{"compound": "alpha-quartz SiO2", "system": "Ge_Si–B_Si center, charge +1, spin 1, about C1 symmetry, nucleus: O with 1 B at 1.46 Å and 1 Si at 1.69 Å, with the most spin", "method": "HSE", "remark": "HSE06, which gave the structure, may spread the hole too far", "¹⁷O isotropic hyperfine coupling constant [MHz]": -20.5, "electron–nuclear dipolar coupling constant T for ¹⁷O (A∥ = A_iso + 2T) [MHz]": -46.0, "nuclear quadrupole coupling constant of ¹⁷O [MHz]": 9.87, "EFG asymmetry parameter η": 0.67, "N↑ − N↓ in the atom's Voronoi cell [electrons]": 0.569, "atomic s spin population ρ_s (PAW sphere) [electrons]": 0.009}
{"compound": "monoclinic HfO2", "space_group": "#14", "system": "W_i, charge +3, spin 1/2, about C1 symmetry, nucleus: O with 3 Hf at 2.12 to 2.40 Å and 1 W at 2.13 Å, 2.13 Å from the atom with the most spin", "method": "DD-PBE0 on HSE06 geometries", "¹⁷O isotropic hyperfine coupling constant [MHz]": -1.59, "electron–nuclear dipolar coupling constant T for ¹⁷O (A∥ = A_iso + 2T) [MHz]": -4.04, "nuclear quadrupole coupling constant of ¹⁷O [MHz]": -3.93, "N↑ − N↓ in the atom's Voronoi cell [electrons]": 0.032}